DFT results

3C-silicon carbide (#216), Cu dopant on a C site, q = +3, Cu relaxed off-site to a vacancy–interstitial-like geometry, no electron–phonon scattering, defect density 1e20 cm⁻³ by PBEsol (partly with r2SCAN force constants) + T-matrix and Boltzmann transport (remark: the same calculation in r2SCAN missed its lab check on dopants that give free carriers; the defect's scattering is probably a little low; from a small supercell, whose images affect the defect strongly) → mean phonon-defect scattering rate (2 THz) 1.1 ns⁻¹, mean phonon-defect scattering rate (3 THz) 20 ns⁻¹, mean phonon-defect scattering rate (4 THz) 220 ns⁻¹, mean phonon-defect scattering rate (6 THz) 140 ns⁻¹, mean phonon-defect scattering rate (8 THz) 170 ns⁻¹, mean phonon-defect scattering rate (12 THz) 140 ns⁻¹